DFT results

formula & symmetry & theory & E$_{form}$ [eV atom⁻¹] \\
\hline
Ni$_8$Al$_2$As & Immm & r²SCAN & -0.3 \\